DFT results

gas-phase dissociative attachment (e + SiCl2(OH) → OH⁻ + SiCl2)
functional: PBE0-D3(BJ)//ωB97X-D3(BJ)
remark: not checked against measurements
0 K thermochemical limit for the reaction: 2.01 eV